Within PBEsol ΔSCF on r²SCAN+rVV10 geometries, a surface Ni atom (bonded to 4 Si, and to N and Co of the adsorbate; level with the adsorbate-free surface's top heavy atom) beside intact adsorbed Co(CO)3(NO) on pristine (010) facet of Pnma NiSi (smallest lattice constant b) (adsorption density 0.89 nm⁻²) (remark: its lab check passed, but had no case like this; the thin slab distorts; the surface is metastable, as it has a lower form; partly dissociated, with a bond stretched by over 18%; a bond of the surface opens) is found to have a ΔE_B(Ni 2p3/2) relative to the substrate line of -0.59 eV.